Within rev-vdW-DF2//r²SCAN+rVV10, the reaction Hf(NEtMe)4 → Hf(NEtMe)3* + NEtMe* (Hf(NEtMe)4 = tetrakis(ethylmethylamido)hafnium) at a full inhibitor layer of butanethiol (bound by BuSH → C4H9S* + ½ H2; 5.7 per nm²), less one molecule per cell, on clean Ru(0001) surface (simulation cell cross-section 1.57 nm²) (remark: not checked against measurements; from a constrained structure, not a true saddle) is found to have an E_TS relative to the separated reactants of 5.01 eV, an activation energy E_a referenced to the adsorbed state of 5.64 eV and a transition-state destabilization by the inhibitor (positive if raised), inhibited minus uninhibited surface at their respective best sites of 7.32 eV.